D03 Fe3Al (under biaxial strain of +2% in the (111) plane, other dimensions fixed) was studied in HSE06, where its computed bandgap equals 0.0 eV. As measured, unstrained Fe3Al (Fm-3m) has a band gap of 0 eV (metallic, no gap).

Li7Cu (space group Fm-3m) was studied in BEEF-vdW, where its computed bandgap equals 0.0 eV.